Within DFT (r2SCAN), Sc on Al's site next to a vacancy of Al in wurtzite AlN [P63mc] (net spin 1 μB at charge -2 and 0 μB at charge -3, in a metastable form at charge -2) (remark: this method missed its lab check) is found to have a transition level above valence band (-2/-3) of 2.27 eV and a transition level below conduction band (-2/-3) of 2.64 eV.

ScAl3 [#221] (L1_2 ordered cubic structure, compression along [111] under uniaxial stress (other components relaxed)) was studied in DFT (r2SCAN) (remark: not checked against measurements; approximate; only a few wavevectors were tested), where its true stress at the first instability (by a soft phonon) equals 35.8 GPa and its engineering compressive strain at the first instability equals 13.9 %.

Within DFT (r2SCAN), F on O's site next to Zr on La's site in hexagonal La2O3 [P-3m1] (charge +2, on the O site with 6 La at 2.73 Å) is found to have a Bader charge of O (one atom 4.3 Å from the defect's centre) of -1.36 e and a Bader charge of La (one atom 4.9 Å from the defect's centre) of 2.09 e.

Within rev-vdW-DF2, F at a subsurface interstitial site of the Si-terminated hexagonal-phase MoSi2(10-11) surface (least tightly bound of 7 adsorbed F per cell (9.8 per nm²), incorporated at its most favorable site up to 2.15 Å into the slab, with the others kept on the surface) (remark: a whole plane shifted sideways, so it may depend on the slab's size) is found to have a vibrational frequency of F in the fixed host (lowest of three modes) of 248 cm⁻¹, a vibrational frequency of F in the fixed host (middle of three modes) of 328 cm⁻¹ and a vibrational frequency of F in the fixed host (highest of three modes) of 399 cm⁻¹.

Within ωB97M-V/SMD//B3LYP-D4, the NH3-promoted aqueous-phase hydrolysis of the Si-Ge linkage in the Si(GeH3)2(OH)-GeH3 cluster representing SiGe (1 M etchant, 3 more waters treated explicitly, associative channel, distinct from the lowest-lying path found) (remark: this method missed its lab check; ωB97M-V's barriers for Ge and SiGe are far above those from measured etch rates) is found to have a Gibbs energy barrier at 25 °C (largest rise from the reactants or any minimum reached first) of 57.8 kJ/mol.

Interstitial H (charge -1) in amorphous In-Zn oxide (In:Zn = 1:3) was studied in DFT (r2SCAN) (remark: not checked against measurements; a learned potential made the glass; without the cell's charged background, about 0.2 eV higher per unit of positive charge; with the core hole its sign may differ; some sites may ionize in a larger cell; some sites aren't minima in HSE06; some sites include a lasting rearrangement of the glass; most sites probably have a lower form), where its initial-state O 1s binding-energy shift (averaged over the O within 4 Å of the defect, relative to the same atoms without it, mean over 28 sites) equals -0.10 eV, its initial-state O 1s binding-energy shift (averaged over the O within 4 Å of the defect, relative to the same atoms without it, lowest of 28 sites) equals -0.20 eV and its initial-state O 1s binding-energy shift (averaged over the O within 4 Å of the defect, relative to the same atoms without it, highest of 28 sites) equals 0.08 eV.

Within HSE06 ΔSCF on r²SCAN+rVV10 geometries, a Cl atom (bonded to Mo) of intact adsorbed MoO2Cl2 on bare Si0.5Ge0.5(100), with buckled dimers (p(2×2)) (coverage 0.82 per nm²) (remark: its lab check passed, but had no case like this; one random arrangement of the alloy; at best metastable, as a reacted form is lower; less sure, as electrons probably drifted into a level that the hole pulls down) is found to have a core-level Cl 2p3/2 binding energy (from the vacuum level of the adsorbate-free surface, calibrated to one measured line) of 203.38 eV.

a slab model of the orthorhombic Pca21 Hf0.5Zr0.5O2 (111) surface (free-standing, 6 cation layers) (polar axis c, Hf and Zr in alternate planes, with 1 × (OH⁻ added on the positive face and H⁺ added on the negative face), doped with 2 Gd for Hf and 1 O vacancy per 45 Å² cell, dopants in the middle layers) was studied in PBEsol on r²SCAN+rVV10 geometries (remark: not checked against measurements; the doped film is only metastable), where its solution energy (taking up bixbyite Gd2O3 and giving off monoclinic HfO2) equals 0.169 eV per Gd.

The mean spectrum of 48 random O atoms in a-InGaZnO (In:Ga:Zn = 1:1:4) (1 eV-broadened spectrum of the pristine material, energy-calibrated to the exp. ZnO peak) was studied in r²SCAN with a full core hole (remark: such values missed their lab check; a learned potential made the glass), where its onset of the O K-edge absorption (where the cross-section reaches 0.25 Mb) equals 532.03 eV, its centroid of the O K-edge absorption (over 528 to 548 eV) equals 538.57 eV and its peak energy of the O K-edge absorption (the only peak) equals 534.7 eV.

La at the Zr position neighboring a H interstitial defect in ZrSiO4 [#141] (charge -1, spin 1/2, about C1 symmetry, nucleus: H with 1 O at 0.99 Å, part of the defect, 2.61 Å from the atom with the most spin) was studied in PBEsol on HSE06 geometries (remark: this charge is never the stable one), where its isotropic ¹H hyperfine coupling a equals 9.40 MHz, its axial ¹H hyperfine coupling b (A∥ = a + 2b) equals 2.94 MHz and its net spin on the atom (in its Voronoi cell) equals 0.014 electrons.

Within optB88-vdW on rev-vdW-DF2 geometries, an ordered monolayer of the carboxylic acid C13H26O2 (R-COOH → RCOO* + ½ H2, R = dodecyl) on bare NiAl(110) (3.46 molecules per nm², 2 per cell) (remark: not checked against measurements) is found to have a reaction energy per molecule (from the uncoated surface and the gas, negative if favourable) of -2.96 eV.

Within LAK on r²SCAN geometries, a Zn atom (bonded to 4 O; 3.82 Å from the defect) at interstitial H (charge +1; as a hydroxyl; nearest metals Zn at 2.5 Å, Zn at 2.6 Å, Zn at 2.6 Å, Zn at 2.7 Å and Zn at 2.7 Å) in amorphous Ga-Zn oxide (Ga:Zn = 1:5) (remark: such values missed their lab check; a learned potential made the glass; includes a lasting rearrangement of the glass) is found to have a quadrupole coupling C_Q of ⁶⁷Zn of 24.4 MHz.

B at the Ga position neighboring a F interstitial defect in GaN (charge 0, C1 but nearly Cs symmetry, local vibrational mode: the highest of 7, shared by the defect's B and F) was studied in RPBE at r²SCAN's lattice, where its harmonic wavenumber equals 1035 cm-1.

N3≡Ga• + OH near the polar-face SiO2/GaN interface (0.7 Å from the SiO2/Ga-face GaN(0001) interface (interface 1), on the GaN side) was studied in HISS (remark: one site in one model; shallow levels aren't counted; a lower structure may be missing; the passivant also bonds to other atoms; its depth differs with its charge), where its stable charge across the gap of GaN equals 0.00 e.

Within hybrid DFT (HSE06), C at the O position neighboring an O vacancy defect in monoclinic Ga2O3 (charge -1, spin 1/2, on the O site with 3 Ga at a mean 1.91 Å and the O site with 4 Ga at a mean 2.01 Å, about Cs symmetry, nucleus: O with 3 Ga at 1.83 to 1.93 Å, 1.86 Å from the atom with the most spin, mean of 2 alike) (remark: this charge is never the stable one) is found to have a net p spin on the atom (in its PAW sphere) of 0.051 electrons.

Li at the B position in cubic BAs [#216] (at the chemical-potential limit giving the lowest formation energy, Δμ(Li) = -1.27 eV, Δμ(B) = -0.24 eV (elemental references)) was studied in r²SCAN with HSE06 band edges (remark: not checked against measurements), where its formation energy with Fermi level at valence band top (charge 0) equals 3.44 eV, its formation energy with Fermi level at valence band top (charge -1) equals 3.90 eV, its formation energy with Fermi level at valence band top (charge -2) equals 4.91 eV and its formation energy with Fermi level in mid gap equals 2.99 eV.

An O vacancy defect neighboring a H interstitial defect in HfSiO4 [#141] (charge +1, atom: Hf with 7 O at 2.02 to 2.27 Å and 1 H at 2.31 Å, 2.3 Å from the defect) was studied in DFT (r2SCAN) (remark: the H fills the vacancy), where its Bader charge of Hf (ground state) equals 2.69 e and its change in the Bader charge of Hf (from the perfect crystal) equals -0.05 e.

HfS2 (P-3m1) with Ta on 11.1% of the Hf sites (1.7×10²¹ cm⁻³) (bulk layered crystal, periodic array of neutral dopants, at the undoped r2SCAN+rVV10 lattice, no spin-orbit coupling) was studied in LAK on r²SCAN+rVV10 geometries (remark: not checked against measurements), where its mean energy of the majority-spin Ta d level in the conduction band (above the valence band edge) equals 1.63 eV, its bottom of the majority-spin Ta d level in the conduction band (above the valence band edge) equals 1.30 eV, its top of the majority-spin Ta d level in the conduction band (above the valence band edge) equals 1.90 eV, its filling of the majority-spin Ta d level in the conduction band equals 30 % and its share on Ta of the majority-spin Ta d level in the conduction band equals 50 %.

Within DFT (r2SCAN), C at the Al position neighboring La at the Al position in alpha-Al2O3 (charge -2, C1 symmetry, local vibrational mode: the highest of 2) (remark: its lab check passed, but had no case like this) is found to have a harmonic wavenumber of 1056 cm-1, a harmonic wavenumber (¹³C in place of ¹²C at the defect's C) of 1035 cm-1 and a harmonic wavenumber (¹⁸O in place of ¹⁶O at an O 1.41 Å from the defect's C) of 1037 cm-1.

As at the Ge position neighboring Si at the Ge position in rutile GeO2 [#136] (charge +1, atom: Si with 6 O at 1.79 to 1.93 Å, part of the defect) was studied in r²SCAN ΔSCF (remark: such values missed their lab check; the frozen core may make Si's shifts 10 to 20% too large), where its core-level Si 2p binding-energy shift (relative to Si on Ge's site at charge 0) equals 0.32 eV, its initial-state part of the Si 2p shift (relative to Si on Ge's site at charge 0) equals 0.32 eV and its final-state (screening) part of the Si 2p shift (relative to Si on Ge's site at charge 0) equals 0.00 eV.

Be on Al's site at the As core of the 30° Shockley partial in AlAs [F-43m] (Burgers vector 1/6⟨112⟩, line along ⟨110⟩, glide plane (111), core structure: glide set, with its core atoms paired along the line, one defect per 16.1 Å of line) was studied in DFT (r2SCAN), where its distance from Be to its nearest atom (in the bulk, charge -1) equals 2.31 Å and its Löwdin charge of Be (in the bulk, charge -1) equals 1.38 e.

A substitutional B impurity neighboring a substitutional Si impurity in C [#227] (charge 0, spin 1/2, about C3v symmetry, nucleus: C with 4 C at 1.53 to 1.54 Å, 3.71 Å from the atom with the most spin, mean of 3 alike) was studied in PBEsol on HSE06 geometries, where its isotropic ¹³C hyperfine coupling a equals 6.93 MHz, its axial ¹³C hyperfine coupling b (A∥ = a + 2b) equals 1.84 MHz and its net spin on the atom (in its Voronoi cell) equals 0.013 electrons.

Within LAK on r²SCAN geometries, an In atom (bonded to 6 O; 3.82 Å from the defect) at an O vacancy (charge +2; the missing O was bonded to 2 In, 1 Ga and 1 Zn; nearest metals Zn at 2.2 Å, Ga at 2.3 Å, In at 2.5 Å, In at 2.5 Å and Ga at 3.2 Å) in a-InGaZnO (In:Ga:Zn = 4:1:1) (remark: such values missed their lab check, which had only other elements; a learned potential made the glass; includes a lasting rearrangement of the glass) is found to have a quadrupole coupling C_Q of ¹¹⁵In of 149 MHz.

Within r²SCAN+rVV10, the reaction O(surface) + 2 HCl(g) → 2 Cl(surface) + H2O(g) on initially bare α-MoO3(010), after replacing 3.1 O per nm² by 2 Cl each (1.29 nm² cell) (remark: not checked against measurements; a rebuilt layer, which a real surface needn't reach; the slab may be too thin) is found to have a mean reaction energy (from zero up to this coverage) of -0.02 eV and a mean reaction energy (from 1.5 per nm² up to this coverage) of -0.32 eV.